At the r2SCAN level, CuThAsP (space group P4/nmm) shows a formation energy per atom of -0.96 eV atom⁻¹.
At the HSE06+D3 level, CdAlI4 (space group P-1) shows a formation energy per atom of -0.64 eV atom⁻¹.
According to PBE, Ca2La3Al2Si8 (space group Immm) has a formation energy per atom of -0.47 eV atom⁻¹.
According to r²SCAN+rVV10, Cs2KRhF6 (space group Fm-3m) has a formation energy per atom of -2.71 eV atom⁻¹.
According to r2SCAN, La3CaH11 (space group R3m) has a formation energy per atom of -0.68 eV atom⁻¹.
According to r²SCAN+rVV10, Pt3Ca2Ba (space group Cmcm) has a formation energy per atom of -0.83 eV atom⁻¹.
At the r2SCAN level, CaZnOS (calcium zinc oxysulfide) (space group P6_3mc) shows a formation energy per atom of -2.10 eV atom⁻¹.
According to r²SCAN+rVV10, SnZr3B (space group Pm-3m) has a formation energy per atom of -0.56 eV atom⁻¹.
According to r2SCAN, MoNa4O5 (space group P-1) has a formation energy per atom of -2.06 eV atom⁻¹.
At the r2SCAN level, FeMoP (space group Pnma) shows a formation energy per atom of -0.46 eV atom⁻¹.
At the PBE level, PtPb4 (space group P4/nbm) shows a formation energy per atom of -0.12 eV atom⁻¹.
According to HSE06+D3, Be2AsI (space group P-3m1) has a formation energy per atom of -0.17 eV atom⁻¹.